First-principles data

HSE06 run on c-elemental silicon, (Ge_Si–Sb_Si) defect complex finished: binding energy for Ge_Si^{×} + Sb_Si^{•} -> (Ge_Si–Sb_Si)^{•} (positive means attraction) = 0.02 eV
HSE06 run on 2H-MoS2 in P63/mmc, W on Mo's site next to interstitial H finished: binding energy for Fermi level at the valence band maximum (positive means attraction) = -0.05 eV, binding energy for Fermi level in the middle of the gap (positive means attraction) = -0.05 eV, binding energy for Fermi level at the conduction band minimum (positive means attraction) = -0.04 eV, binding energy for neutral pair from neutral constituents (positive means attraction) = -0.03 eV
HSE06 run on α-quartz silicon(IV) oxide, (Al_Si–Mg_Si) defect complex finished: binding energy for Al_Si′ + Mg_Si′ -> (Al_Si–Mg_Si)′′ (positive means attraction) = -0.29 eV
r2SCAN run on beta-gallium sesquioxide in C2/m, #12, (Al_Ga–Cl_O) defect complex finished: binding energy for Al_Ga^{×} + Cl_O^{•} -> (Al_Ga–Cl_O)^{•} (positive means attraction) = -0.06 eV
HSE06 run on zinc-blende InP in F-43m, Cd on In's site next to N on P's site finished: binding energy for Cd_In′ + N_P^{×} -> (Cd_In–N_P)′ (positive means attraction) = 0.11 eV
HSE06 run on c-boron nitride, (S_N–S_N) defect complex finished: binding energy for Fermi level at the valence band maximum (positive means attraction) = -0.73 eV, binding energy for Fermi level in the middle of the gap (positive means attraction) = -0.73 eV, binding energy for Fermi level at the conduction band minimum (positive means attraction) = 0.57 eV, binding energy for neutral pair from neutral constituents (positive means attraction) = 0.57 eV
HSE06 run on hafnon (hafnium(IV) silicate), (P_Si–V_Hf) defect complex (remark: the host may rearrange around P_Si–v_Hf(+2); P_Si–v_Hf can rearrange into a lower defect; the host may rearrange around v_Hf(+2)) finished: binding energy for Fermi level at the valence band maximum (positive means attraction) = -0.36 eV
HSE06 run on InGaZnO4 (indium gallium zinc oxide) in P2/m, #10, (Mg_Zn–F_i) defect complex, an ordered alloy (remark: Mg_Zn–F_i(+1) can rearrange into a lower defect; Mg_Zn–F_i can rearrange into a lower defect; the host may rearrange around Mg_Zn–F_i(+1); F_i(+1) can rearrange into a lower defect; F_i can rearrange into a lower defect) finished: binding energy for Mg_Zn^{×} + F_i^{•} -> (Mg_Zn–F_i)^{•} (positive means attraction) = 0.29 eV